Calculated properties

* rhombohedral O₆P₂Sn [#146], Si substituting for P (site 1 of 2), x_Si = 12.5%: PBE+D3(BJ) lattice constant a 5.133 Å, lattice constant c 16.56 Å, mean distance from the doped site to its 3 nearest neighbours 1.610 Å, change in volume per atom -0.627 %
* Ag2InGaTe4 [I-4], Sn substituting for Ga, 1 in 4: DFT-LDA calculated gap between filled and empty levels 0.000 eV
* monoclinic Al₃GaN₄ [#6]: DFT-LDA volume 10.4 Å³/atom
* HgZnSSe [P3m1], (11-20) surface, 6.0 Å film: hybrid DFT (HSE06) electron affinity 3.79 eV